crystal; space group; theory; r²SCAN bandgap before the G₀W₀ correction [eV]
Cd2Sb2O7; No. 12; derived from DFT (r²SCAN); 1.64
Hg3ZnS4; No. 215; derived from DFT (r²SCAN); 0.44
Os2Sn3; No. 116; derived from DFT (r²SCAN); 0.32
CuGe2P3; No. 9; derived from DFT (r²SCAN); 0.18
Li2SnSe3; Cc; derived from DFT (r²SCAN); 1.67